According to r2SCAN+rVV10, perovskite SrTiO3 with 1 Ta for Ti and 1 N for O in 4 formula units (lowest arrangement found, stress-free, space group P4) (remark: not checked against measurements) has a mean bond length of Sr of 2.736 Å, a shortest bond of Sr of 2.612 Å, an effective coordination number of Sr of 11.0, a largest displacement of Sr from its ideal site of 0.13 Å, a mean bond length of Ti of 1.956 Å and a shortest bond of Ti of 1.855 Å.

According to r2SCAN+rVV10, nonstoichiometric perovskite SrHfO3 missing 1 Sr and 1 O per 8-formula-unit supercell (lowest-energy configuration found, zero stress, space group Pm) (remark: not checked against measurements) has a mean bond length of Sr of 2.688 Å, a shortest bond of Sr of 2.505 Å, an effective coordination number of Sr of 8.4, a largest displacement of Sr from its ideal site of 0.26 Å, a mean bond length of Hf of 2.062 Å and a shortest bond of Hf of 1.951 Å.

According to r2SCAN+rVV10, perovskite SrTiO3 with 1 Sr replaced by La and 1 Ti by Al in a supercell of 4 formula units (most energetically favorable configuration examined, (001) film epitaxially constrained to the LaNiO3 lattice, symmetry P2) (remark: not checked against measurements; for one orientation of the dopants) has a mean bond length of Sr of 2.689 Å, a shortest bond of Sr of 2.575 Å, an effective coordination number of Sr of 11.1, a largest displacement of Sr from its ideal site of 0.09 Å, a mean bond length of La of 2.648 Å and a shortest bond of La of 2.533 Å.

According to r2SCAN+rVV10, perovskite SrTiO3 with 1 Ga for Ti and 1 interstitial H in 4 formula units (lowest arrangement found, stress-free, space group Pm) (remark: not checked against measurements) has a mean bond length of Sr of 2.720 Å, a shortest bond of Sr of 2.572 Å, an effective coordination number of Sr of 10.9, a largest displacement of Sr from its ideal site of 0.13 Å, a mean bond length of Ti of 1.942 Å and a shortest bond of Ti of 1.810 Å.

At the r2SCAN+rVV10 level, perovskite SrZrO3 ((001) film at -2% biaxial strain, space group P21/m) (remark: not checked against measurements) shows a mean bond length of Sr of 2.634 Å, a shortest bond of Sr of 2.460 Å, an effective coordination number of Sr of 7.6, a largest displacement of Sr from its ideal site of 0.18 Å, a mean bond length of Zr of 2.083 Å and a shortest bond of Zr of 2.065 Å.

According to r2SCAN+rVV10, a superlattice of alternating (001) layers of rock-salt SrO and BaO (alternating 2 and 1 cation layers, stress-free, space group I4/mmm) (remark: not checked against measurements) has a mean bond length of Sr of 2.618 Å, a shortest bond of Sr of 2.494 Å, an effective coordination number of Sr of 5.9, a largest displacement of Sr from its ideal site of 0.05 Å, a mean bond length of Ba of 2.671 Å and a shortest bond of Ba of 2.645 Å.

According to r2SCAN+rVV10, defect-pyrochlore-structured SrHfO3 (stress-free, space group Fd-3m) (remark: not checked against measurements; the defect-pyrochlore cell's phonons weren't tested) has a mean bond length of Sr of 2.577 Å, an effective coordination number of Sr of 6, a mean bond length of Hf of 2.084 Å and an effective coordination number of Hf of 6.

At the r2SCAN+rVV10 level, (Y, Ta) co-doped SrTiO3 perovskite (1 Y and 1 Ta on Ti sites per 8 f.u.) (space group P1, fully optimized lattice, most stable atomic arrangement found) (remark: not checked against measurements) shows a mean bond length of Sr of 2.703 Å, a shortest bond of Sr of 2.473 Å, an effective coordination number of Sr of 9.8, a largest displacement of Sr from its ideal site of 0.23 Å, a mean bond length of Ti of 1.941 Å and a shortest bond of Ti of 1.815 Å.

At the r2SCAN+rVV10 level, Ruddlesden-Popper-type Sr3Ti2O7 ((001) film clamped to the lattice of SrMoO3, space group Fmm2) (remark: not checked against measurements; functionals give different space groups) shows a mean bond length of Sr of 2.700 Å, a shortest bond of Sr of 2.458 Å, an effective coordination number of Sr of 9.6, a largest displacement of Sr from its ideal site of 0.08 Å, a mean bond length of Ti of 1.960 Å and a shortest bond of Ti of 1.917 Å.

At the r2SCAN+rVV10 level, perovskite SrTiO3 with 1 Ti replaced by Ga and 1 O by F in a supercell of 8 formula units (lowest-energy configuration found, zero stress, space group Pm) (remark: not checked against measurements; its symmetry isn't settled) shows a mean bond length of Sr of 2.737 Å, a shortest bond of Sr of 2.605 Å, an effective coordination number of Sr of 11.5, a largest displacement of Sr from its ideal site of 0.08 Å, a mean bond length of Ti of 1.945 Å and a shortest bond of Ti of 1.797 Å.

According to r2SCAN+rVV10, a superlattice of alternating (110) layers of rock-salt SrO and BaO (2 and 2 cation planes in turn, stress-free, space group Pmmn) (remark: not checked against measurements) has a mean bond length of Sr of 2.607 Å, a shortest bond of Sr of 2.570 Å, an effective coordination number of Sr of 5.9, a largest displacement of Sr from its ideal site of 0.05 Å, a mean bond length of Ba of 2.719 Å and a shortest bond of Ba of 2.672 Å.

According to r2SCAN+rVV10, the 8-formula-unit SrTiO3 perovskite supercell with 5 Ba substituted for Sr (stress-free monoclinic Cm structure, one SQS configuration) (remark: not checked against measurements) has a mean bond length of Sr of 2.763 Å, a shortest bond of Sr of 2.676 Å, an effective coordination number of Sr of 11.8, a largest displacement of Sr from its ideal site of 0.11 Å, a mean bond length of Ba of 2.819 Å and a shortest bond of Ba of 2.748 Å.